Computed values

Calculations on tetragonal Au7Al (I4/mmm, tetragonal) with vdW-DF yield a density of states N(E) averaged over approximately EF ± 0.2 eV of 0.273 states/eV per atom.